Calculated properties

[r²SCAN] Sr(NO3)2 (Fdd2): shortest N–O distance = 1.23 angstrom, shortest Sr–O distance = 2.60 angstrom
[r²SCAN] rhombohedral ordered K₀.₅Na₀.₅F (#166): shortest Na–F distance = 2.37 angstrom, shortest K–F distance = 2.60 angstrom
[r²SCAN] CoNi8 (I4/mmm): shortest Co–Ni distance = 2.41 angstrom, minimum Ni–Ni interatomic distance = 2.41 angstrom
[r²SCAN] orthorhombic Ga₉Pd₄Sc₁₁ (#65): shortest Sc–Pd distance = 2.65 angstrom, minimum Ga–Ga interatomic distance = 2.77 angstrom, shortest Pd–Ga distance = 2.78 angstrom, shortest Sc–Ga distance = 2.89 angstrom
[r2SCAN+rVV10] monoclinic Br₄CsHgIn (#12): shortest In–Br distance = 2.51 angstrom, minimum Hg–Hg interatomic distance = 3.46 angstrom, shortest Cs–Br distance = 3.69 angstrom
[r²SCAN] tetragonal ordered NiRh₂Ga₀.₅Al₀.₅ (#123): shortest Ni–Rh distance = 2.56 angstrom, shortest Rh–Al distance = 2.56 angstrom, shortest Rh–Ga distance = 2.56 angstrom
[r²SCAN] orthorhombic Rh₅Ti₆V (#65): shortest Ti–V distance = 2.63 angstrom, shortest Ti–Rh distance = 2.65 angstrom
[r²SCAN] tetragonal ordered Pd₃In₀.₂₅Ga₀.₇₅ (#123): shortest Pd–Ga distance = 2.73 angstrom, minimum Pd–Pd interatomic distance = 2.73 angstrom, shortest Pd–In distance = 2.78 angstrom
[r2SCAN+U] K2MnFeCl6 (I4/m): shortest Fe–Cl distance = 2.47 angstrom, shortest Mn–Cl distance = 2.52 angstrom, shortest K–Cl distance = 3.19 angstrom
[r²SCAN] Sr2Rh3Sn (R-3m): shortest Rh–Sn distance = 2.70 angstrom, shortest Sr–Rh distance = 3.12 angstrom
[r²SCAN] Ag3S2 (Fdd2): shortest Ag–S distance = 2.48 angstrom
[r²SCAN] rhombohedral Au₄Ga₂SnSr (#166): shortest Au–Ga distance = 2.56 angstrom, shortest Au–Sn distance = 2.90 angstrom, shortest Sr–Au distance = 3.28 angstrom
[r²SCAN] rhombohedral O₁₂PtSc₆ (#148): shortest Pt–O distance = 1.95 angstrom, shortest Sc–O distance = 2.04 angstrom
[r²SCAN] hexagonal AuGeSr (#187): shortest Au–Ge distance = 2.56 angstrom, shortest Sr–Au distance = 3.39 angstrom
[r²SCAN] tetragonal AlNi₁₂Ti₃ (#123): shortest Ni–Al distance = 2.49 angstrom, minimum Ni–Ni interatomic distance = 2.49 angstrom, shortest Ti–Ni distance = 2.49 angstrom
[r2SCAN+rVV10] triclinic CeCl₆CuRb (#2): shortest Cu–Cl distance = 2.35 angstrom, shortest Ce–Cl distance = 2.62 angstrom, shortest Rb–Cl distance = 3.24 angstrom
[r²SCAN] monoclinic K₃NdO₈V₂ (#11): shortest V–O distance = 1.67 angstrom, shortest Nd–O distance = 2.35 angstrom, shortest K–O distance = 2.58 angstrom
[r²SCAN] BaPdGe (P213): shortest Pd–Ge distance = 2.45 angstrom, shortest Ba–Pd distance = 3.19 angstrom
[r²SCAN] YAg4Al (F-43m): minimum Ag–Ag interatomic distance = 2.74 angstrom, shortest Ag–Al distance = 3.21 angstrom, shortest Y–Ag distance = 3.21 angstrom
[r²SCAN] monoclinic ordered Mg₀.₅Zn₀.₅S (#8): shortest Zn–S distance = 2.33 angstrom, shortest Mg–S distance = 2.42 angstrom
[r²SCAN] trigonal CrFeMn (#164): minimum Fe–Fe interatomic distance = 2.47 angstrom, shortest Cr–Mn distance = 2.51 angstrom
[r2SCAN+rVV10] monoclinic AgBaTe₃Y (#12): shortest Ag–Te distance = 2.85 angstrom, shortest Y–Te distance = 3.06 angstrom, shortest Ba–Te distance = 3.38 angstrom
[r²SCAN] orthorhombic FrO₆SbTe (#74): shortest Te–O distance = 1.91 angstrom, shortest Sb–O distance = 1.95 angstrom, shortest Fr–O distance = 3.11 angstrom
[r2SCAN+U] monoclinic Al₂O₆VZn (#15): shortest V–O distance = 1.74 angstrom, shortest Al–O distance = 1.75 angstrom, shortest Zn–O distance = 1.98 angstrom
[r²SCAN] hexagonal MgNb₄S₈ (#194): shortest Nb–S distance = 2.45 angstrom, shortest Mg–S distance = 2.57 angstrom
[r2SCAN+rVV10] triclinic Br₂PtS (#2): shortest Pt–S distance = 2.25 angstrom, shortest S–Br distance = 2.26 angstrom, shortest Pt–Br distance = 2.51 angstrom
[r²SCAN] Ru2NbGa (P4/mmm): shortest Ru–Ga distance = 2.65 angstrom, shortest Ru–Nb distance = 2.69 angstrom
[r²SCAN] tetragonal GePrRu (#129): shortest Ru–Ge distance = 2.51 angstrom, shortest Pr–Ru distance = 3.06 angstrom
[r²SCAN] orthorhombic IrNiRh (#44): shortest Rh–Ir distance = 2.58 angstrom, shortest Ni–Rh distance = 2.60 angstrom
[r²SCAN] BaPdAuAl2 (P4/nmm): shortest Pd–Al distance = 2.54 angstrom, shortest Au–Al distance = 2.66 angstrom, shortest Ba–Pd distance = 3.43 angstrom
[r²SCAN] monoclinic ordered ScPtGa₀.₅Al₁.₅ (#8): shortest Pt–Al distance = 2.50 angstrom, shortest Pt–Ga distance = 2.57 angstrom, shortest Sc–Pt distance = 2.74 angstrom
[r²SCAN] α-Hg₂O₇Te₂: shortest Te–O distance = 1.90 angstrom, shortest Hg–O distance = 2.04 angstrom